First-principles data

At the r2SCAN meta-GGA level, one extra H2O molecule (intact or dissociated into two OH groups) in low-density a-InGaZnO4 (4.75 g/cm³) (at a site beside a void where it rests at charge 0 as two hydroxyls, with O bonded to Ga at 1.89 Å, Ga at 2.19 Å, and O bonded to Zn at 1.88 Å, In at 2.20 Å) (remark: a learned potential made the glass; not checked against measurements, and a related check on crystals missed; one site in one model; includes a lasting rearrangement of the glass) shows an energy difference ΔE (two hydroxyls minus intact molecule) of -0.36 eV.